First-principles data

crystal & symmetry & case & functional & remark & result \\
\hline
BaAg$_2$GeS$_4$ & I$\bar{4}$2m & biaxially strained by +2% in the (001) plane & GGA-PBEsol & - & energy relative to the unstrained structure 5.238 meV atom⁻¹; half-trace of the in-plane stress tensor (compression negative) 1.907 GPa \\
SnSiO4 & Pnc2 & +3.38% shear strain between [001] and [010] & rigid-ion Morse (force field) & - & energy relative to the unstrained structure 3.426 meV atom⁻¹; shear stress τ 3.079 GPa \\
Co2Ni2CuPd & P3m1 & -1% uniaxial strain along [0001] & EAM (force field) & - & energy relative to the unstrained structure 0.873 meV atom⁻¹; uniaxial stress (+ tensile, − compressive) -2.341 GPa \\
cubic SrTiO3 & Pm-3m & +1.6% biaxial strain in the (001) plane & rigid-ion Morse (force field) & - & energy relative to the unstrained structure 4.702 meV atom⁻¹; half-trace of the in-plane stress tensor (compression negative) 3.801 GPa \\
ordered ZnS$_{0.5}$Se$_{0.5}$ & P3m1 & biaxially strained by -1.2% in the (0001) plane & SevenNet-0 (machine-learned potential) & - & energy relative to the unstrained structure 2.403 meV atom⁻¹; half-trace of the in-plane stress tensor (compression negative) -1.483 GPa \\
ordered Ga$_{0.25}$Al$_{0.75}$N & P3m1 & +1.6% strain applied along the [0001] axis & PET-OMAD-S+D3(BJ) (machine-learned potential) & - & energy relative to the unstrained structure 2.740 meV atom⁻¹; uniaxial stress (+ tensile, − compressive) 5.301 GPa \\
BaPbZr$_2$O$_6$ & Amm2 & biaxially strained by -1.2% in the (001) plane & PET-OMat-S (machine-learned potential) & - & energy relative to the unstrained structure 3.355 meV atom⁻¹; half-trace of the in-plane stress tensor (compression negative) -2.932 GPa \\
TiO$_2$(B) & C2/m & -3% strain applied along the [010] axis & r²SCAN & - & energy relative to the unstrained structure 8.941 meV atom⁻¹; uniaxial stress (+ tensile, − compressive) -7.692 GPa \\
2H-CuGaO2 & P63/mmc & -1% biaxial strain in the (0001) plane & WC & - & energy relative to the unstrained structure 1.799 meV atom⁻¹; half-trace of the in-plane stress tensor (compression negative) -2.844 GPa \\
polarite (BiPd) & - & biaxially strained by -0.8% in the (100) plane & SevenNet-l3i5 (machine-learned potential) & - & energy relative to the unstrained structure 0.455 meV atom⁻¹; half-trace of the in-plane stress tensor (compression negative) -0.406 GPa \\
monoclinic NaOH & - & biaxially strained by +1% in the (001) plane & r²SCAN & - & energy relative to the unstrained structure 0.733 meV atom⁻¹; half-trace of the in-plane stress tensor (compression negative) 1.071 GPa \\
AgNO$_2$ & Imm2 & +1.2% strain applied along the [100] axis & PET-MAD-S 1.6+D3(BJ) (machine-learned potential) & - & energy relative to the unstrained structure 0.109 meV atom⁻¹; uniaxial stress (+ tensile, − compressive) 0.263 GPa \\
KGaSe$_2$ & I$\bar{4}$2d & +2.4% biaxial (001) strain at constant perpendicular cell length & PET-MAD-S 1.6 (machine-learned potential) & - & energy relative to the unstrained structure 8.564 meV atom⁻¹; half-trace of the in-plane stress tensor (compression negative) 1.860 GPa \\
ordered SnSi$_{1.5}$Ge$_{0.5}$C$_2$ & P3m1 & biaxially strained by -2.25% in the (0001) plane & rev-vdW-DF2 & doubtful & energy relative to the unstrained structure 17.22 meV atom⁻¹ \\
CdHgSSe & P3m1 & -0.8% uniaxial strain along [0001] & MACE-MPA-0 (machine-learned potential) & - & energy relative to the unstrained structure 0.344 meV atom⁻¹; uniaxial stress (+ tensile, − compressive) -0.477 GPa \\
W$_2$MoCrC$_4$ & Pmm2 & biaxially strained by -0.5% in the (001) plane & MACE-MPA-0 (machine-learned potential) & - & energy relative to the unstrained structure 1.199 meV atom⁻¹; half-trace of the in-plane stress tensor (compression negative) -3.900 GPa \\